First-principles data

Q: What does r2SCAN meta-GGA give for an O atom (bonded to 1 In and 3 Zn; 3.03 Å from the defect) at an O vacancy holding one H (charge -1; as H on metal; the missing O was bonded to 2 In and 1 Zn; nearest metals Zn at 1.4 Å, Ga at 1.5 Å, In at 2.4 Å, Zn at 2.9 Å and Zn at 3.5 Å) in amorphous InGaZnO4 cooled from the melt at 3 K/ps (remark: not checked against measurements; a learned potential made the glass; metals trap two of the electrons, and in HSE06 such forms are almost never as stable as charge +1; without the cell's charged background, about 0.2 eV higher per unit of positive charge; with the core hole its sign may differ)?
A: The initial-state O 1s binding-energy shift (relative to its element's mean in the defect-free film) is -0.14 eV and the initial-state O 1s binding-energy shift (relative to the same atom without the defect) is 0.15 eV.